Ru3Cu2NiAl6 (Cmmm), -3.6% uniaxial strain along [010] by DFT (r2SCAN) → cell parameter a 4.302 Å, b-axis length 12.37 Å, c-axis length 5.731 Å, ρ_calc 7.087 g cm⁻³, ⟨d_NN⟩ 2.494 Å, shortest Ru–neighbor distance in the first coordination shell 2.474 Å
Li4H4SeSO10 (P1), -1% uniaxial strain along [100] by DFT (PBEsol) → d_max from Li to its first coordination shell 1.990 Å, strain averaged over the two transverse directions 0.217 %